First-principles data

We ran PET-MAD-S 1.6 (machine-learned potential) on Ca2AgBiTe4 (P2/m) and found that its mean atomic volume is 31.5 Å3/atom.

When HfRu4Zn2Ge (P4/mmm, tetragonal) is calculated with WC, the mean atomic volume is 14.2 Å3/atom.